Compound & Symmetry & Method & Remark & Bulk elastic modulus [GPa] \\
\hline
MnVCaP2 & I-4m2, #119 & GGA-PBEsol & - & 77 \\
Cs2AgRhH6 & P-3m1 & GGA-PBEsol & - & 21 \\
Ga2In2N3As & P3m1, #156 & PET-MAD-S 1.6 (machine-learned potential) & - & 120 \\
fergusonite YNbO4 & C2/c & GGA-PBEsol & - & 155 \\
FeV3Ti2 & R-3m, #166 & MACE-MPA-0 (machine-learned potential) & doubtful: it relaxed to a cell whose proportions differ from the given one's by over 8% & 151 \\
Mo3P & Pm-3n & PET-MAD-S 1.6 (machine-learned potential) & - & 229 \\
Zr3AgAu5Al3 & Imm2 & PET-OMat-S (machine-learned potential) & - & 127 \\
PtMoZr2 & Fm-3m, #225 & SevenNet-l3i5 (machine-learned potential) & - & 186 \\